[DFT-PBEsol] WVO4 [Imm2]: formation energy = -2.02 eV per atom
[LAK] Hf3Fe2Ni [P4/mmm], uniaxially strained by +1% along [100]: density of states within about 0.2 eV of the Fermi level = 0.782 states/eV per atom
[DFT-PBEsol] K4Cu4SeS3 [Imm2] (remark: without LO-TO splitting): highest zone-center phonon frequency = 325 cm⁻¹
[vdW-DF] Cs3KTe2 [P-4m2]: volume = 56.6 Å³ per atom
[DFT-PBEsol] PdNiGe [P4/nmm], +0.5% uniaxial strain along [001]: density of states within about 0.2 eV of the Fermi level = 0.170 states/eV per atom, Drude plasma energy (mean over directions) = 3.313 eV, Drude plasma energy (in the basal plane) = 3.361 eV, Drude plasma energy (along c) = 3.215 eV, resistivity times mean free path, ρλ (mean over directions) = 27.97 10⁻¹⁶ Ω m², resistivity times mean free path, ρλ (in the basal plane) = 26.25 10⁻¹⁶ Ω m²
[PET-OMat-S (machine-learned potential)] FeAuBi3 [P21/m]: formation energy = 0.10 eV per atom
[DFT-r2SCAN] BeZn7S5Se3 [P3m1]: density = 4.472 g/cm³, mean distance to the nearest neighbour = 2.310 Å, lattice constant a = 3.839 Å, lattice constant c = 25.14 Å, mean distance from the Be site to its 4 nearest neighbours = 2.265 Å
[DFT (LDA)] Cd4HgO5 [I4/m]: density of states within about 0.2 eV of the Fermi level = 0.165 states/eV per atom, shear modulus (Hill average) = 50.66 GPa, Young's modulus (Hill average) = 137.6 GPa, elastic constant C11 = 235.9 GPa, elastic constant C12 = 127.2 GPa, elastic constant C13 = 119.0 GPa
[LDA+U] GaVO4 (gallium vanadate) [I-4]: calculated smallest direct gap = 3.803 eV
[evGW@r²SCAN] MgCN2 (magnesium cyanamide) [R-3m], (0001) biaxial strain, ε_∥ = +2%, ε_⊥ = 0: calculated smallest direct gap = 7.271 eV
[EAM (force field)] Ti3AuAl2 [P4/mmm]: elastic constant C44 = 27.56 GPa, Poisson's ratio (Hill average) = 0.358, longitudinal speed of sound in a polycrystal = 3.891 km/s, transverse speed of sound in a polycrystal = 1.829 km/s, elastic Debye temperature = 235.2 K
[DFT (LDA)] FeRuB2 [Imm2]: density of states within about 0.2 eV of the Fermi level = 0.432 states/eV per atom, mean Fermi velocity = 4.079 10⁵ m/s